First-principles data

Task: estimate the r2SCAN result for an O vacancy with added 2 F near the interface of amorphous SiO2 on amorphous InGaZnO4 (model 2) (0.5 Å into the a-SiO2 from interface 2) (remark: one site in one model; includes a wider rearrangement of the stack; not checked against measurements).
Answer: binding energy of 2 F atoms relative to separate interstitials 5.4 Å into amorphous SiO2 (positive if bound), Fermi level at the amorphous InGaZnO4 valence-band edge 3.84 eV, energy gained by binding 2 separate interstitial F atoms from 5.4 Å into a-SiO2 (positive if bound), EF at the middle of the a-InGaZnO4 band gap 5.35 eV and F binding energy, positive when bound, referenced to 2 separate F_i 5.4 Å into a-SiO2, EF at the CBM of a-InGaZnO4 6.23 eV